Si2ON2 (space group Cmc21), Fe on Si's site by r2SCAN (remark: this charge state isn't settled) -> shortest Fe–O separation, defect charge +1 1.69 Å, displacement of Fe from the lattice site in charge state +1 0.06 Å
anatase (TiO2), Fe on the Ti site (Fe_Ti) by HSE06 -> shortest Fe–O separation, defect charge -1 1.98 Å, displacement of Fe from the lattice site in charge state -1 0.01 Å, shortest Fe–O separation, defect charge -2 2.04 Å, displacement of Fe from the lattice site in charge state -2 0.01 Å
cubic SrTiO3 (space group Pm-3m), Fe in an interstitial position (Fe_i) by r2SCAN (remark: this charge state isn't settled) -> shortest Fe–O separation, defect charge +2 1.88 Å, shortest Fe–O separation, defect charge +1 1.89 Å
HfZrO4 (space group Cmmm), Fe on the Hf site (Fe_Hf) by HSE06 -> shortest Fe–O separation, defect charge -1 2.06 Å, displacement of Fe from the lattice site in charge state -1 0.00 Å, shortest Fe–O separation, defect charge -2 2.11 Å, displacement of Fe from the lattice site in charge state -2 0.00 Å